{"formula": "LaHCl2", "sg": "Cmcm, orthorhombic", "xc": "rVV10", "cell volume per atom [Å³/atom]": 22.7}
{"formula": "ordered Cs1.5K0.5S", "sg": "P-4m2, tetragonal", "case": "point defect V_K^{0}, pure-element reservoirs, 24-atom supercell", "xc": "HSE", "remark": "doubtful: it includes the strain energy of another functional's geometry", "formation energy E_f [eV]": 2.75}
{"formula": "Cu3Sn", "sg": "P63/mmc", "case": "Ta substituting for Cu, 1 in 18", "xc": "PET-MAD-S 1.6 (machine-learned potential)", "substitutional energy [eV]": 1.01}
{"formula": "LaHBr2", "sg": "P63/mmc", "case": "sheet, 2 layers", "xc": "vdW-DF2", "cleavage energy [J/m^2]": 0.25}